Simulation summary

Fe4Rh5 (I4/mmm) by r²SCAN → absorption of a small sphere in water (400 to 700 nm) 9.6 μm²/μm³, absorption of a small sphere in water (700 to 1350 nm) 3.1 μm²/μm³
CaIrGe2 (Cmcm), 193Ir Mössbauer spectrum by r²SCAN → isomer shift against Ir metal (Ir) 0.71 mm/s
1:2 ordered perovskite Ba3CaNb2O9 by HSE → theoretical least direct gap 4.43 eV, theoretical band gap with spin-orbit coupling 4.29 eV
Yb2HfH8 (Imm2, orthorhombic) by r²SCAN → energy above hull 0.0 meV/atom, cohesive energy 3.24 eV/atom, density 9.11 g/cm³, formation energy with spin-orbit coupling -0.593 eV/atom
Sr2MnMoN4 (Pmmn) by r²SCAN → magnetic moment 0.0 μB/atom
RbTl2CrCl6 (P21/c, monoclinic) by r2SCAN+U+rVV10 → mean Bader basin volume (Rb) 27.1 Å³, mean Bader basin volume (Tl) 31.5 Å³, mean Bader basin volume (Cr) 9.2 Å³, mean Bader basin volume (Cl) 30.4 Å³
BaNpO3 (Pnma, orthorhombic) by r2SCAN+U → field gradient Vzz (Ba) -8.12 ×10²¹ V/m², field gradient's asymmetry (Ba) 0.04, quadrupole coupling size (Ba) 46.3 MHz, highest NQR line (Ba) 23.2 MHz
Cd(H2PO4)2·2H2O (P21/c, monoclinic) by r2SCAN+rVV10 → elastic constant (C44) 27.6 GPa, elastic constant (C55) 22.5 GPa, elastic constant (C66) 22.0 GPa, elastic constant (C15) -15.3 GPa, elastic constant (C25) -10.3 GPa, elastic constant (C35) -20.8 GPa
Cs2Hg3Cl8 (C2/m) by HSE → theoretical band gap 4.2 eV
Sr4ZnSn (P-1) by r²SCAN → states at Fermi level with spin-orbit coupling 0.34 per eV per atom
Y2Ru4Ge3P (P4mm) by r²SCAN → bulk modulus 152 GPa
LiBiIn4S8 (R3m) by r²SCAN → energy above hull 26 meV/atom, cohesive energy 3.44 eV/atom, density 4.68 g/cm³, formation energy with spin-orbit coupling -0.767 eV/atom
RbNb(AsO4)2 (C2/m, monoclinic) by HSE → theoretical least direct gap 4.14 eV, theoretical band gap with spin-orbit coupling 4.12 eV
β-BiB3O6 by r²SCAN → electron density of states mass 7.9 m_e, effective density of conduction states at 300 K 5.6e+20 per cm³, distance to the next conduction band 0.00 eV, hole mass 1.6 m_e, hole density of states mass 3.1 m_e, effective density of valence states at 300 K 1.4e+20 per cm³
Mn4Pd3Au8 (P4/mmm, tetragonal) by r²SCAN → nearest neighbours (Au–Au) 2.77 Å, nearest neighbours (Mn–Pd) 2.79 Å
Cs2PdSe8 (I41/acd, tetragonal) by HSE → theoretical least direct gap 2.05 eV, theoretical band gap with spin-orbit coupling 2.05 eV
TlCuPaTe4 (P21/m) by r2SCAN+rVV10 → states at the Fermi level 0.19 per eV per atom
Ba3Ag2Ge4 (C2/m, monoclinic) by r²SCAN → electrons per atom (filled shells, Ge 4p) 3.4, band centre from the Fermi level (filled shells, Ge 4p) -2.10 eV
BaPdGeSi2 (I4mm, tetragonal) by HSE → theoretical band gap 0.0 eV
HfCo2SiB (I4mm, tetragonal) by r²SCAN → mean Bader basin volume (Hf) 12.3 Å³, mean Bader basin volume (Co) 11.6 Å³, mean Bader basin volume (Si) 12.3 Å³, mean Bader basin volume (B) 9.8 Å³
Nb2PdSi2 (C2/m, monoclinic) by r²SCAN → field gradient Vzz (Pd) 3.65 ×10²¹ V/m², field gradient's asymmetry (Pd) 0.89, quadrupole coupling size (Pd) 58.3 MHz, highest NQR line (Pd) 15.7 MHz
La2PdCu2 (C2/m) by r²SCAN → field gradient Vzz (Pd) -11.2 ×10²¹ V/m², field gradient's asymmetry (Pd) 0.81, quadrupole coupling size (Pd) 179 MHz, highest NQR line (Pd) 48.9 MHz
Ti2AsN (R3m) by r²SCAN → electrons per atom (filled shells, Ti 3d) 2.8, band centre from the Fermi level (filled shells, Ti 3d) -2.82 eV, electrons per atom (filled shells, As 4s) 1.6, band centre from the Fermi level (filled shells, As 4s) -11.61 eV, electrons per atom (filled shells, As 4p) 3.7, band centre from the Fermi level (filled shells, As 4p) -3.60 eV
VNi2Pt (I4/mmm, tetragonal) by r²SCAN → colour CIELAB (L*) 86, colour CIELAB (a*) 1, colour CIELAB (b*) -3, colour CIELAB (C*) 3